## WRu2Zn (Fm-3m)
GGA-PBEsol results
D(E) averaged from about 0.2 eV below to about 0.2 eV above E_F: 0.155 states/eV per atom
average Fermi velocity: 5.222 10⁵ m/s